1. CoIn2SnBi (space group P3m1): PBEsol lowest optical phonon frequency at Γ (imaginary shown as negative) 57.06 cm⁻¹
2. VTe2 (space group P-3m1): rVV10 lowest optical phonon frequency at Γ (imaginary shown as negative) 97.77 cm⁻¹
3. RbRhF6 (space group R-3m): PET-OMat-S (machine-learned potential) lowest optical phonon frequency at Γ (imaginary shown as negative) 37.25 cm⁻¹
4. LiSe (space group P-1): PBEsol lowest optical phonon frequency at Γ (imaginary shown as negative) 110.5 cm⁻¹
5. In2AlNP2 (space group P3m1): PBEsol lowest optical phonon frequency at Γ (imaginary shown as negative) 46.15 cm⁻¹
6. V3In (space group Pm-3n), under an applied pressure of 6 GPa: MACE-MPA-0 (machine-learned potential) lowest optical phonon frequency at Γ (imaginary shown as negative) 65.64 cm⁻¹
7. Hf4PtPd (space group P4/mmm), [001] axis strained uniaxially by +2.4%: PET-OMAD-S (machine-learned potential) lowest optical phonon frequency at Γ (imaginary shown as negative) 62.00 cm⁻¹
8. NbCo4Al5 (space group P4/mmm): MACE-MPA-0 (machine-learned potential) lowest optical phonon frequency at Γ (imaginary shown as negative) 93.63 cm⁻¹